PBEsol gives potassium sodium zinc phosphide (KNaZn$_{2}$P$_{2}$) [No. 99] a lowest optical phonon at the zone centre (negative if imaginary) of 99.66 cm⁻¹. PBEsol gives cristobalite-like boron orthophosphate an elastic constant C33 of 158.8 GPa, an elastic constant C44 of 61.17 GPa, a Poisson's ratio (Hill average) of 0.109, a longitudinal speed of sound in a polycrystal of 7.028 km/s, a transverse speed of sound in a polycrystal of 4.655 km/s and an elastic Debye temperature of 688.3 K.